| Formula | Functional | Remark | Result |
|---|---|---|---|
| P6_3/mmc Ru(0001) with a Fm-3m Co2FeGa(111) overlayer | r2SCAN+rVV10 | - | work per unit area to separate the interface into two free surfaces 4.59 J m⁻²; d_min (film–substrate) 2.32 Å; ΔΦ (Co2FeGa relative to Ru) -0.810 eV |
| P6_3/mmc InGaO3(10-12) with a Fm-3m ScN(100) overlayer | r2SCAN+rVV10 | - | work per unit area to separate the interface into two free surfaces 1.96 J m⁻²; d_min (film–substrate) 2.01 Å; interfacial dipole shift -2.57 eV |
| Fm-3m CaF2(110) with an Immm V3B4(001) overlayer | r2SCAN+rVV10 | this method failed a lab check: work of separation | work per unit area to separate the interface into two free surfaces 1.06 J m⁻² |
| Fm-3m Rb2O(111) on R-3c TeO3(0001) | r2SCAN+rVV10 | - | work per unit area to separate the interface into two free surfaces 1.71 J m⁻²; d_min (film–substrate) 2.66 Å; interfacial dipole shift -7.08 eV |
| P21/c Ca3WO6(001) on Pm-3m SrTiO3(110), fit 2 | r2SCAN+rVV10 | - | work per unit area to separate the interface into two free surfaces 1.54 J m⁻²; d_min (film–substrate) 1.87 Å; interfacial dipole shift -2.20 eV |
| Fm-3m CaF2(111) on P-3m1 HfSe2(0001) | r2SCAN+rVV10 | - | work per unit area to separate the interface into two free surfaces 0.296 J m⁻²; d_min (film–substrate) 3.38 Å; interfacial dipole shift 0.258 eV |
| P63/mmc MoS2(0001) on Pnma MoO3(100) | r2SCAN+rVV10 | - | work per unit area to separate the interface into two free surfaces 0.230 J m⁻²; d_min (film–substrate) 3.13 Å; interfacial dipole shift -1.02 eV |
| R-3m CuGaO2(01-12) with a R3m GeTe(11-20) overlayer | r2SCAN+rVV10 | - | work per unit area to separate the interface into two free surfaces 0.670 J m⁻²; d_min (film–substrate) 2.09 Å; interfacial dipole shift 0.216 eV |
| Cmcm Sr2Ta2O7(010) with a Pmc2_1 ScAlN2(110) [wurtzite (10-10)] overlayer | r2SCAN+rVV10 | - | work per unit area to separate the interface into two free surfaces 1.40 J m⁻²; d_min (film–substrate) 1.98 Å; interfacial dipole shift 1.13 eV |
| F-43m GaP(110) with a Fm-3m ThO2(110) overlayer | r2SCAN+rVV10 | - | work per unit area to separate the interface into two free surfaces 1.38 J m⁻²; d_min (film–substrate) 1.96 Å; interfacial dipole shift -3.26 eV |
| Fm-3m BaO(100) with a F-43m ZnTe(100) overlayer | r2SCAN+rVV10 | - | work per unit area to separate the interface into two free surfaces 0.804 J m⁻²; d_min (film–substrate) 1.92 Å; interfacial dipole shift 2.75 eV |
| Pm-3m Ni3Si(111) with an I4_1/amd Sn(110) overlayer, lattice match 2 | r2SCAN+rVV10 | - | work per unit area to separate the interface into two free surfaces 2.47 J m⁻²; d_min (film–substrate) 2.46 Å; ΔΦ (Sn relative to Ni3Si) -0.596 eV |
| P4_12_12 TeO2(100) with a R-3c InBO3(10-14) overlayer | r2SCAN+rVV10 | - | work per unit area to separate the interface into two free surfaces 0.742 J m⁻²; d_min (film–substrate) 2.18 Å; interfacial dipole shift 1.17 eV |
| P-3m1 La2O3(0001) with an Ibam Ba2ZnAs2(110) overlayer | r2SCAN+rVV10 | - | work per unit area to separate the interface into two free surfaces 0.508 J m⁻²; d_min (film–substrate) 2.71 Å; interfacial dipole shift -0.210 eV |
| Fm-3m GeTe(100) with a Pm-3m ThTe(110) overlayer | r2SCAN+rVV10 | this method failed a lab check: work of separation | work per unit area to separate the interface into two free surfaces 1.22 J m⁻² |
| Im-3m W(110) with a P4/mcc NbTe4(100) overlayer | r2SCAN+rVV10 | - | work per unit area to separate the interface into two free surfaces 1.94 J m⁻²; d_min (film–substrate) 2.68 Å; ΔΦ (NbTe4 relative to W) -0.101 eV |
| I4_1/amd BaCu2O2(100) with a R-3m RbLuO2(0001) overlayer | r2SCAN+rVV10 | - | work per unit area to separate the interface into two free surfaces 0.285 J m⁻²; d_min (film–substrate) 3.19 Å; interfacial dipole shift -0.795 eV |
| Pm-3n Nb3Pt(111) with a Pnma Pt3Ge2(001) overlayer | r2SCAN+rVV10 | - | work per unit area to separate the interface into two free surfaces 4.29 J m⁻²; d_min (film–substrate) 2.43 Å; ΔΦ (Pt3Ge2 relative to Nb3Pt) 1.01 eV |
| I4_1/amd ZrSiO4(110) with a Fm-3m BaS(100) overlayer | r2SCAN+rVV10 | - | work per unit area to separate the interface into two free surfaces 0.357 J m⁻²; d_min (film–substrate) 2.84 Å; interfacial dipole shift -0.280 eV |
| F-43m GaAs(110) with a Pnma SnS(100) overlayer | r2SCAN+rVV10 | - | work per unit area to separate the interface into two free surfaces 0.340 J m⁻²; d_min (film–substrate) 3.28 Å; interfacial dipole shift -0.327 eV |
| F-43m ZnS(110) with a Fm-3m Cu(111) overlayer, lattice match 3 | r2SCAN+rVV10 | this method failed a lab check: work of separation | work per unit area to separate the interface into two free surfaces 1.16 J m⁻² |
| I4/mmm Ba2SnO4(001) with an I4/mmm TiGa3(001) overlayer | r2SCAN+rVV10 | this method failed a lab check: work of separation | work per unit area to separate the interface into two free surfaces 0.839 J m⁻² |
| P2_1/c HfO2(111) with a C222_1 BaNb2O6(001) overlayer | r2SCAN+rVV10 | - | work per unit area to separate the interface into two free surfaces 1.85 J m⁻²; d_min (film–substrate) 1.95 Å; interfacial dipole shift -0.514 eV |
| Pm-3m Pd3Sn(100) on P63/mmc AuSn(10-10) | r2SCAN+rVV10 | - | work per unit area to separate the interface into two free surfaces 2.59 J m⁻²; d_min (film–substrate) 2.56 Å; ΔΦ (Pd3Sn relative to AuSn) 0.659 eV |
| P6_3/mmc MoTe2(0001) with an I4_1/amd YVO4(100) overlayer | r2SCAN+rVV10 | - | work per unit area to separate the interface into two free surfaces 0.368 J m⁻²; d_min (film–substrate) 3.12 Å; interfacial dipole shift 0.217 eV |
| P212121 BaSiO3(001) on P63mc InN(10-10) | r2SCAN+rVV10 | - | work per unit area to separate the interface into two free surfaces 1.41 J m⁻²; d_min (film–substrate) 2.16 Å; interfacial dipole shift -1.47 eV |
| Fm-3m SrO(100) on Pm-3m BaSnO3(100) | r2SCAN+rVV10 | - | work per unit area to separate the interface into two free surfaces 1.38 J m⁻²; d_min (film–substrate) 2.22 Å; interfacial dipole shift -2.75 eV |
| Pnma Ca2SiO4(010) with a R-3 CaPdF6(01-12) overlayer | r2SCAN+rVV10 | - | work per unit area to separate the interface into two free surfaces 1.21 J m⁻²; d_min (film–substrate) 2.23 Å; interfacial dipole shift 1.00 eV |
| R-3m KNdTe2(10-11) with an Im-3m Fe(100) overlayer, lattice match 2 | r2SCAN+rVV10 | this method failed a lab check: work of separation | work per unit area to separate the interface into two free surfaces 0.861 J m⁻² |
| Pm-3m SrTiO3(100) on I41/a SrMoO4(001) | r2SCAN+rVV10 | - | work per unit area to separate the interface into two free surfaces 1.20 J m⁻²; d_min (film–substrate) 2.20 Å; interfacial dipole shift 0.925 eV |
| Fd-3m Si(110) with a R-3m RbLaO2(10-14) overlayer, lattice match 2 | r2SCAN+rVV10 | - | work per unit area to separate the interface into two free surfaces 0.850 J m⁻²; d_min (film–substrate) 1.63 Å; interfacial dipole shift -2.52 eV |
| F-43m AlP(110) with an I4/mcm Hf2Si(001) overlayer | r2SCAN+rVV10 | this method failed a lab check: work of separation | work per unit area to separate the interface into two free surfaces 2.71 J m⁻² |